| crystal | symmetry | case | method | remark | result |
|---|---|---|---|---|---|
| clean TiC(100) | - | etch step CCl4(g) → CCl3 (on 2 Ti) + Cl (on 1 Ti), where the CCl3 is held only through its Cl, with no bond from its C to the surface (CCl4 breaking its C-Cl bond), surface area of 1.21 nm² per cell | transition-state theory on RPBE//r²SCAN+rVV10 | not checked against measurements | log10 of the rate of crossing the barrier in s⁻¹ (from the gas at 1 Torr, per free site, 250 °C) -5.1; log10 of the rate of crossing the barrier in s⁻¹ (from the gas at 1 Torr, per free site, 600 °C) -1.9 |
| monoclinic HfO₂ | P2₁/c, #14 | Ca–Ti complex (Ca_Hf–Ti_Hf), charge -2, atom: Ca with 7 O at 2.20 to 2.42 Å, part of the defect | r²SCAN | - | Bader charge of Ca (ground state) 1.57 e |
| added Ga atom in a-LaAlO₃ | - | net charge 0, mean of per-cell minimum-energy sites | DD-PBE0 on r²SCAN geometries | not checked against measurements; a learned potential made the glass; charge or spin leaves the guest in some cells | solution energy (against a free Ga atom) -0.29 eV |
| loss of one I atom from adsorbed MoO₂I₂ to the Mo(110) surface, leaving MoO₂I* and I*, at a carbon precoverage of 8.9 atoms per nm² | - | in-plane cell area 1.12 nm² | optB88-vdW//rev-vdW-DF2 | the same calculation in rev-vdW-DF2 missed its lab check on clean surfaces' barriers; the surface itself rearranges; the layer rearranges into a higher form than its reference, and a lower one may exist; the layer has a lower arrangement that the search missed; may include a further rebuilding of the surface | reverse activation barrier from the separately adsorbed products 0.35 eV |
| amorphous In-Ga-Zn-O (In:Ga:Zn = 3:2:1) | - | In atom (neighbours O at 2.12, 2.12, 2.19, 2.22, 2.24 and 2.49 Å; nearest metal Ga at 3.13 Å), no defects, quench #3 | r²SCAN | not checked against measurements; a learned potential made the glass | initial-state In 1s binding-energy shift (relative to its element's mean in the defect-free film) 0.31 eV |
| clean GaN(101̄0) | - | N atom (bonded to N and O) of intact adsorbed N2O, θ = 1.01 nm⁻² | r²SCAN ΔSCF on r²SCAN+rVV10 geometries | not checked against measurements | initial-state part of the N 1s shift (relative to N bonded to N and O in gaseous N2O) -3.72 eV |
| (Mg, Ti) co-doped layered hexagonal AlN with 16.7% Mg and 16.7% Ti on the cation sites, layers held flat | - | -1% biaxial strain relative to the wurtzite phase's (0001) plane, one Al₃₂Mg₈Ti₈N₄₈ SQS cell | r²SCAN | not checked against measurements | lattice constant a 3.157 Å; lattice constant c 4.473 Å |
| amorphous In-Ga-O with In:Ga = 2:1 | - | Ga atom (neighbours O at 1.80, 1.84, 1.86 and 1.94 Å; nearest metal In at 3.11 Å; 3.66 Å from the defect) at an O vacancy (charge +2; the missing O was bonded to 4 In; nearest metals In at 1.8 Å, In at 2.3 Å, In at 2.5 Å, In at 2.8 Å and Ga at 3.5 Å) | r²SCAN | not checked against measurements; a learned potential made the glass; includes a lasting rearrangement of the glass; without the cell's charged background, about 0.2 eV higher per unit of positive charge; with the core hole its sign may differ | initial-state Ga 1s binding-energy shift (relative to its element's mean in the defect-free film) 0.28 eV; initial-state Ga 1s binding-energy shift (relative to the same atom without the defect) 0.45 eV |
| Ru(0001) with a (2×2) O adlayer at quarter-monolayer coverage in hcp hollows | - | band of the C-H stretch of CH3 bonded to N (the higher in wavenumber of 2 such; one mode per cell) at the reacting site after the step SiMe3(NMe2) → SiMe3* + NMe2*, in-plane cell area of 1.0 nm² | rev-vdW-DF2 | not checked against measurements; the product may have lower forms | infrared intensity (per cell, field normal to the surface) 14 km/mol |
| NH₂/NH-terminated β-Si₃N₄(0001) (6.0 and 6.0 nm⁻², respectively) | - | reaction N-H* + Al2Me6 → N-Al2Me5* + CH4 (first ligand exchange), in-plane supercell area of 1.50 nm² | HSE06-D3(BJ)//r²SCAN+rVV10 with a ωB97M-V cluster correction | not checked against measurements | reaction energy (from the separated reactants to the separated products) -0.87 eV; reaction energy (from the separated reactants to the adsorbed products, before desorption) -1.08 eV; desorption energy of the gaseous product 0.21 eV |
| Pd₂Si | P6̄2m, #189 | B trapped at a vacancy of Pd, most favorable of the nonequivalent Pd sites, B surrounded by 2 Si and 4 Pd atoms | r²SCAN+rVV10 on rescaled r²SCAN geometries | not checked against measurements; a site further from the vacancy may bind it more | binding energy of interstitial B to the vacancy (positive if they attract, without zero-point energy) -0.04 eV; binding energy of interstitial B to the vacancy (positive if they attract, with zero-point energy from r2SCAN) -0.04 eV |
| clean bixbyite In₂O₃(111) surface | - | etch step *In + *OH + HF(g) → *In-F + H2O(g) (HF turning OH into H2O; once the site has reacted with 1 HF), simulation cell of 1.78 nm² | r²SCAN+rVV10 | not checked against measurements; the barrier may be largely the molecule's release from another site | activation barrier (from the adsorbed state) 1.17 eV; transition-state energy (relative to the separated reactants) -0.03 eV; reverse barrier (from the adsorbed products) 0.55 eV |
| cubic perovskite SrTiO₃ | - | Ce substituting for Sr (Ce_Sr) | HSE06 | not checked against measurements | zero phonon line (electron capture at charge +2) 1.95 eV; relaxation energy (electron capture at charge +2) 1.17 eV; mean phonon energy (electron capture at charge +2) 59 meV; lower bound on the Huang Rhys factor (electron capture at charge +2) 19.9; classical barrier to nonradiative capture (electron capture at charge +2) 0.13 eV; emission peak if radiative (electron capture at charge +2) 0.77 eV |
| alpha-quartz GeO₂ | - | Ti substituting for Ge (Ti_Ge), charge state 0 | r²SCAN | - | Bader charge of O (mean over 4 atoms 1.8 Å from the defect's centre) -1.19 e; Bader charge of Ge (mean over 4 atoms 3.2 Å from the defect's centre) 2.51 e; Bader charge of O (mean over 4 atoms 3.4 Å from the defect's centre) -1.26 e; Bader charge of O (mean over 2 atoms 3.7 Å from the defect's centre) -1.26 e; Bader charge of O (one atom 4.1 Å from the defect's centre) -1.26 e |
| amorphous In-Zn-O with In:Zn = 1:5 | - | O atom (bonded to 4 Zn; 3.80 Å from the defect) at interstitial H (charge +1; as a hydroxyl; nearest metals Zn at 2.4 Å, Zn at 2.4 Å, Zn at 2.5 Å, In at 2.7 Å and Zn at 2.7 Å) | r²SCAN | not checked against measurements; a learned potential made the glass; without the cell's charged background, about 0.2 eV higher per unit of positive charge; with the core hole its sign may differ | initial-state O 1s binding-energy shift (relative to its element's mean in the defect-free film) 0.50 eV; initial-state O 1s binding-energy shift (relative to the same atom without the defect) 0.05 eV |
| reaction TiCpCl3* → Ti(cyclo[CCHCHCHCH])Cl3* + H* on Si/Ti-terminated C54-TiSi2(131) (axes a < b < c) | - | - | optB88-vdW//rev-vdW-DF2 | the same calculation in rev-vdW-DF2 missed its lab check; the barrier may be too low, as DFT didn't follow the whole path; a much lower path may exist; it probably has a faster way to split | activation barrier from the adsorbed reactant 1.64 eV; energy of the transition state relative to the gas-phase reactant -1.22 eV |
| ordered Hf₀.₅Zr₀.₅O₂ | Pc, #7 | Ti substituting for Hf (Ti_Hf), total spin moment of 0 μB in the 0 charge state and 1 μB in the -1 charge state | DD-r²SCAN | the host also self-traps holes; such barriers missed their lab check, and real ones can be far lower | Marcus capture barrier (hole capture at charge -1) 1.79 eV |
| cubic Y2O3 | Ia-3 | Al on Y's site next to N on O's site, charge 0, spin 1/2, on the Y site with 6 O at a mean 2.28 Å, about C1 symmetry, nucleus: N with 1 Al at 1.95 Å and 3 Y at 2.46 to 2.56 Å, part of the defect and with the most spin | HSE06 | - | net p spin on the atom (in its PAW sphere) 0.528 electrons |
| pair of N-on-Se defects facing each other across a suspended 2H-MoSe₂ monolayer | - | - | HSE06 | a lower bound, as the guest's own compounds aren't counted; not checked against measurements | formation energy when neutral (Mo-rich, with N from N2 gas) 0.92 eV; formation energy when neutral (Se-rich, with N from N2 gas) 3.23 eV |
| hydroxylated m-ZrO₂(1̄11) (2.3 terminal OH, 2.3 bridging OH and 2.3 H₂O per nm²) | - | reaction O-H* + InMe3 → O-InMe2* + CH4 (first ligand exchange), A = 1.33 nm² per surface cell | r²SCAN+rVV10 | - | zero-point correction to the transition-state energy (relative to the separated reactants) -0.06 eV; zero-point correction to the reaction energy (from the separated reactants to the separated products) 0.02 eV |
| adsorbed atomic I on Al-terminated Al₃Ti(110) precovered with Al(CH₃) at 5.7 × 10¹⁴ cm⁻² | - | in-plane cell area 1.4 nm² | r²SCAN+rVV10//rev-vdW-DF2 | the same calculation in rev-vdW-DF2 missed its lab check on clean surfaces; the layer has a lower arrangement that the search missed; the search may have missed a lower arrangement of the layer | adsorption energy (negative if bound) -2.67 eV; change in adsorption energy from the clean surface (positive if weaker) 0.07 eV |
| HfSiO4 | I41/amd | Si on Hf's site next to Si on Hf's site, charge +2, spin 1, about C1 symmetry, nucleus: O with 1 Si at 1.67 Å and 1 Hf at 2.16 Å, 2.84 Å from the atom with the most spin | PBEsol on HSE06 geometries | - | isotropic ¹⁷O hyperfine coupling a -14.8 MHz; axial ¹⁷O hyperfine coupling b (A∥ = a + 2b) -44.0 MHz; quadrupole coupling eQVzz/h of ¹⁷O -8.29 MHz; net spin on the atom (in its Voronoi cell) 0.622 electrons |
| amorphous In-Ga-O with In:Ga = 1:2 | - | Ga atom (neighbours O at 1.90, 1.98, 1.99, 2.00 and 2.00 Å; nearest metal Ga at 3.22 Å), no defects, quench #3 | r²SCAN ΔSCF | not checked against measurements; a learned potential made the glass | core-level Ga 2p binding-energy shift (relative to its element's mean in the defect-free film) 0.31 eV |
| MgO | Fm3̄m, #225 | Hf substituting for Mg (Hf_Mg), charge 0, spin 1, about C2h symmetry, nucleus: O with 5 Mg at 2.03 to 2.18 Å and 1 Hf at 2.21 Å, 2.21 Å from the atom with the most spin, mean of 2 alike | DD-PBE0 on HSE06 geometries | - | isotropic ¹⁷O hyperfine coupling a -6.48 MHz; axial ¹⁷O hyperfine coupling b (A∥ = a + 2b) -2.51 MHz; quadrupole coupling eQVzz/h of ¹⁷O 0.59 MHz; net spin on the atom (in its Voronoi cell) 0.088 electrons |